First-principles data

Tl3HgCd2F9 (P-3m1)
functional: r2SCAN meta-GGA
mn* parallel to the (001) plane: 1.4 m_0
c-axis electron effective mass: 0.98 m_0

CaBe(PO4)F (P21/c)
functional: r2SCAN meta-GGA
me* at 31° from [101]: 0.59 m_0
effective mass of electrons along the crystallographic b axis: 0.66 m_0
me* at 7° from [10−1]: 0.68 m_0

NaCa2ScCl8 (P2/m)
functional: r2SCAN+rVV10
me* at 18° from [10−1]: 9.8 m_0
me* at 21° from [101]: 12 m_0

LiGaV4O8 (I-4)
functional: r2SCAN+U
mn* parallel to the (001) plane: 14 m_0
c-axis electron effective mass: 12 m_0

FrF5 (C2/c)
functional: r2SCAN meta-GGA
electron effective mass at 11° from the normal to the ab plane: 0.40 m_0
effective mass of electrons along the crystallographic b axis: 8.1 m_0
conduction-band effective mass at 11° from the a axis: 37 m_0

Na2Sc2NpSe6 (C2/m)
functional: r2SCAN+rVV10
effective mass of electrons along the crystallographic b axis: 1.9 m_0
electron effective mass along a: 4.1 m_0

Ca2WO5 (C2)
functional: r2SCAN meta-GGA
effective mass of electrons along the crystallographic b axis: 1.8 m_0
conduction-band effective mass at 15° from the a axis: 4.0 m_0
electron effective mass at 15° from the normal to the ab plane: 15 m_0

Ca4SbAsBr2 (P2/m)
functional: r2SCAN+rVV10
effective mass of electrons along the crystallographic b axis: 0.39 m_0
me* at 4° from [101]: 0.47 m_0
me* at 6° from [10−1]: 0.56 m_0

CdZrCl6 (P-31m)
functional: r2SCAN+rVV10
mn* parallel to the (001) plane: 16 m_0
c-axis electron effective mass: 2.7 m_0

Rb2Cr2O7 (P-1)
functional: r2SCAN meta-GGA
me* at 4° from [110]: 6.6 m_0
me* at 4° from [1−10]: 38 m_0

CaMg2TeO6 (R3)
functional: r2SCAN meta-GGA
mn* parallel to the (001) plane: 0.51 m_0
c-axis electron effective mass: 0.58 m_0

C5H8O3S2 (P21/c)
functional: r2SCAN+rVV10
electron effective mass along a direction 2° from [001]: 1.1 m_0
electron mass in a direction 2° away from the perpendicular to the b–c plane: 5.7 m_0
effective mass of electrons along the crystallographic b axis: 10 m_0

Rb3K2AuP2 (R-3m)
functional: r2SCAN+rVV10
mn* parallel to the (001) plane: 0.30 m_0
c-axis electron effective mass: 0.25 m_0

C13H17N7O (P-1)
functional: r2SCAN+rVV10
electron effective mass at 5° from the normal to the ab plane: 3.4 m_0
conduction-band effective mass at 17° from the a axis: 21 m_0
electron effective mass at 17° from the normal to the ac plane: 34 m_0

K3ZnNi2F9 (P-3m1)
functional: r2SCAN+U
mn* parallel to the (001) plane: 3.4 m_0
c-axis electron effective mass: 7.4 m_0

Sr3WO6 (Cc)
functional: r2SCAN meta-GGA
electron effective mass at 36° from the normal to the ab plane: 0.96 m_0
effective mass of electrons along the crystallographic b axis: 4.5 m_0
conduction-band effective mass at 36° from the a axis: 6.7 m_0

Li4PdSnO6 (C2)
functional: r2SCAN meta-GGA
me* at 7° from [101]: 1.1 m_0
effective mass of electrons along the crystallographic b axis: 3.1 m_0
me* at 6° from [10−1]: 8.5 m_0

Na2Mn2PdO6 (C2/m)
functional: r2SCAN+U
conduction-band effective mass at 10° from the a axis: 1.8 m_0
effective mass of electrons along the crystallographic b axis: 3.1 m_0
electron effective mass at 10° from the normal to the ab plane: 4.1 m_0

BaIn2O4 (P21/m)
functional: r2SCAN meta-GGA
electron effective mass along a: 0.31 m_0
effective mass of electrons along the crystallographic b axis: 0.33 m_0
out-of-plane (⊥ ab) electron effective mass m*: 0.41 m_0

C8H17Cl4N3O4Sn (Ima2)
functional: r2SCAN+rVV10
c-axis electron effective mass: 5.2 m_0
electron effective mass along a: 8.0 m_0
effective mass of electrons along the crystallographic b axis: 10 m_0

La2CuSbS5 (Cmc21)
functional: r2SCAN meta-GGA
c-axis electron effective mass: 0.47 m_0
electron effective mass along a: 0.66 m_0
effective mass of electrons along the crystallographic b axis: 1.0 m_0

C8H9N3 (P21/c)
functional: r2SCAN+rVV10
effective mass of electrons along the crystallographic b axis: 2.5 m_0
electron effective mass along a: 2.7 m_0

NaGdP2S6 (P-1)
functional: r2SCAN meta-GGA
me* at 9° from [01−1]: 44 m_0

La2Ag2O2TeS (P4mm)
functional: r2SCAN meta-GGA
mn* parallel to the (001) plane: 0.38 m_0
c-axis electron effective mass: 0.41 m_0